Calculated properties

formula; system; functional; remark; core-level C 1s binding-energy shift (relative to C bonded to 2 H, C and P in gaseous BuPO3H2) [eV]
hydroxylated α-Al2O3(0001) (15.3 bridging OH/nm²); "C atom (in a molecule with no bond to the surface; bonded to 2 H, C and P) of intact adsorbed BuPO3H2, coverage 0.73 per nm²"; PBEsol ΔSCF on r2SCAN+rVV10 geometries; not checked against measurements; -1.33